DFT results

Task: estimate the GAM result for the (010) facet of RbCl$_{2}$F in Cm (4.6 Å thick film) (remark: doubtful: it includes the strain energy of another functional's geometry).
Answer: γ$_{surf}$ 0.12 J m⁻²

Task: estimate the PBEsol+D3(BJ) result for the (11$\bar{2}$0) facet of Ca-Zn-Bi compound CaZn$_{2}$Bi$_{2}$ in P$\bar{3}$m1 (9.1 Å thick film).
Answer: calculated direct band gap 0.530 eV

Q: What does optB88-vdW give for a (100) film of NiSiSe (about 8 Å thick, with Te for the outermost Se)?
A: The EA is 4.50 eV.

Task: estimate the HISS result for the (100) facet of Ag$_{2}$GeSSe$_{2}$ in Cmc2$_{1}$ (6.1 Å thick film) (remark: doubtful: this k-mesh is coarse for a metal).
Answer: EA 3.83 eV